Computed values

Formula & Symmetry & Case & Functional & Result \\
\hline
Ni₅Fe₂Mn & Cmmm & - & PBEsol & lattice constant a 4.963 Å; lattice constant b 6.984 Å; lattice constant c 4.985 Å \\
LaY2LuO6 & P3m1 & Zr substituting for Y (4-fold site), 1 in 6 & PBE & lattice constant a 3.701 Å; lattice constant c 11.84 Å; mean distance from the doped site to its 4 nearest neighbours 2.168 Å; change in volume per atom -1.011 % \\